First-principles data

compound & theory & E-field for an electron avalanche coefficient of 10⁴ cm⁻¹ [MV/cm] \\
\hline
9 µm thick 3C-BN layer doped at 2 × 10¹⁵ cm⁻³ & PBE bands corrected to HSE06 with PBE electron-phonon scattering, in an energy-diffusion equation & 7.37 \\